Computed values

When CdPd3 [Pm-3m, cubic] is calculated with r²SCAN-L, the density of states within about 0.2 eV of the Fermi energy is 0.996 states/eV per atom. We ran BEEF-vdW on Nb4MgC2As [P-6m2] and found that its cell volume per atom is 15 Å3/atom. Experimentally, MoC (phase not stated) has a formation enthalpy of -2 kcal/mol (298 K). When delta-MoC is calculated with vdW-DF-cx, the formation energy is 0.1 eV/atom. When RhV4Nb [F-43m, cubic] is calculated with PET-OMat-S (machine-learned potential), the compression modulus is 183 GPa. When InTiSc2O6 [R3, rhombohedral] (at 6 GPa) is calculated with r2SCAN, the cell volume per atom is 11 Å3/atom. When Sb4TeSe3Cl4 [P3m1] (on the lattice of Sb4TeSe3Br4) is calculated with r²SCAN+D3(BJ), the harmonic average of the effective mass of holes over crystal directions is 1.113 m_0. When ZnHg5S4TeSe [Pm, monoclinic] (at 0.5 GPa) is calculated with GAM, the cell volume per atom is 29 Å3/atom. We ran HSE06 on Ti2PtNiGe2 [R3m] and found that its calculated E_gap is 1.1 eV.